Computed values

| crystal | symmetry | case | method | remark | C_Q(¹⁷O) [MHz] | integrated spin magnetization in the atom's Voronoi volume [electrons] |
|---|---|---|---|---|---|---|
| ZnO | - | complex of the Li interstitial and O-site N, charge +1, spin 1/2, about Cs symmetry, nucleus: O with 4 Zn at 1.94 to 2.01 Å, 3.24 Å from the atom with the most spin, mean of 2 alike | r²SCAN on HSE06 geometries | - | -0.69 | 0.036 |
| HfO2 | Pca21 | complex of an O monovacancy and Hf-site Ti, charge -1, spin 1/2, on the O site with 4 Hf at a mean 2.18 Å, about C1 symmetry, nucleus: O with 1 Ti at 1.99 Å and 2 Hf at 2.06 to 2.10 Å, 1.99 Å from the atom with the most spin | r²SCAN on HSE06 geometries | the electron may be partly the host's own | 1.56 | -0.002 |